Compound & Space group & Case & Theory & Result \\
\hline
HfScCo4Si4 & Cmmm & - & PET-OMAD-S (machine-learned potential) & volume per atom 13.1 Å3/atom \\
NbAlO$_4$ & No. 15 & - & HSE06@PBE & computed smallest valence-to-conduction band gap at the same k-point 4.909 eV \\
HfZrCN & P3m1 & - & DFT (PBEsol) & ρ × λ (directional average) 13.85 10⁻¹⁶ Ω m²; basal-plane resistivity scaling figure of merit (ρ$_{0λ}$) 21.42 10⁻¹⁶ Ω m²; ρ$_0$ × λ (∥ c) 8.118 10⁻¹⁶ Ω m²; ν$_{VRH}$ 0.240; longitudinal sound speed in the polycrystalline material 6.719 km s⁻¹; aggregate shear-wave velocity V$_S$ 3.932 km s⁻¹ \\
Zn$_2$CaAs$_2$ & No. 164 & at 6 GPa & DFT (PBE) & electron band mass 0.29 m_0 \\